HSE06 run on Ac2PbI2 (R-3m, No. 166) finished: calculated band gap Eg = 0.73 eV